{"formula": "InGaZnO4 (amorphous)", "case": "Zn atom (bonded to 4 O at 1.94 to 2.07 Å), defect-free, quenched sample 6", "xc": "DFT-r2SCAN", "remark": "such values missed their lab check; a learned potential made the glass", "quadrupole coupling C_Q of ⁶⁷Zn [MHz]": 39.7, "field-gradient asymmetry η": 0.35}